LaRh2In2B (space group P4/mmm), on the lattice of LaCo2In2B by HSE06 hybrid DFT → lowest zone-center optical phonon frequency (negative if imaginary) 90.52 1/cm
BaPt2As (space group I-42d) by HSE06 hybrid DFT → lowest zone-center optical phonon frequency (negative if imaginary) 23.20 1/cm
Sn2PbSiO8 (space group C2/m, no. 12) by PET-MAD-S 1.6 (machine-learned potential) → lowest zone-center optical phonon frequency (negative if imaginary) 105.0 1/cm, lattice thermal conductivity at 300 K, averaged over x, y and z 10.16 W/(m·K), directionally averaged lattice thermal conductivity at 300 K without isotope scattering 10.28 W/(m·K)
BaMg2As2O8 (space group R-3, no. 148) by SevenNet-l3i5 (machine-learned potential) → lowest zone-center optical phonon frequency (negative if imaginary) 66.19 1/cm